First-principles data

formula  case  theory  remark  result
initially bare amorphous HfO2, after adsorbing 5.0 HBr per nm²  1.20 nm² cell  r2SCAN+rVV10  a rebuilt layer, which a real surface needn't reach; from a provisional projection; one patch of a glass that a learned potential made  initial mean ICOHP of intact Hf–O backbonds, surface Hf later bonded to 1 added Br -4.93 eV; ICOHP_avg,after of retained Hf–O back bonds for surface Hf coordinated by 1 added Br -4.65 eV
rearranged OH-bearing amorphous SiO2 surface at an adsorbed HF coverage of 4.1 nm⁻²  1.45 nm^2 surface supercell  r2SCAN+rVV10  a rebuilt layer, which a real surface needn't reach; from a provisional projection; one patch of a glass that a learned potential made  initial mean ICOHP of intact Si–O backbonds, surface Si later bonded to 1 added F -8.81 eV; ICOHP_avg,after of retained Si–O back bonds for surface Si coordinated by 1 added F -9.11 eV
HBr/a-InGaZnO4 (coverage 0.9 nm⁻², clean starting surface)  1.16 nm^2 surface supercell  r2SCAN+rVV10  from a provisional projection; one patch of a glass that a learned potential made  initial mean ICOHP of intact Zn–O backbonds, surface Zn later bonded to 1 added Br -2.17 eV; ICOHP_avg,after of retained Zn–O back bonds for surface Zn coordinated by 1 added Br -1.75 eV
hydroxylated anatase TiO2(001) (4.7 terminal OH nm⁻²) after exchange of 1.6 OH nm⁻² for Br  1.28 nm^2 surface supercell  r2SCAN+rVV10  a rebuilt layer, which a real surface needn't reach; from a provisional projection  initial mean ICOHP of intact Ti–O backbonds, surface Ti later bonded to 1 added Br -4.43 eV; ICOHP_avg,after of retained Ti–O back bonds for surface Ti coordinated by 1 added Br -4.55 eV
rearranged model of amorphous Al2O3 with OH termination in which fluorine replaces 3.6 OH groups per square nanometer  1.11 nm^2 surface supercell  r2SCAN+rVV10  a rebuilt layer, which a real surface needn't reach; from a provisional projection; one patch of a glass that a learned potential made  initial mean ICOHP of intact Al–O backbonds, surface Al later bonded to 2 added F -6.05 eV; ICOHP_avg,after of retained Al–O back bonds for surface Al coordinated by 2 added F -5.57 eV